Simulation summary

r2SCAN gives Ca2Rh4ZnSn3 (space group P-4m2, No. 115) a formation energy per atom of -0.6 eV atom⁻¹.

r2SCAN gives Sr2Pd4GaSb3 (space group P-4m2, No. 115) a formation energy per atom of -0.8 eV atom⁻¹.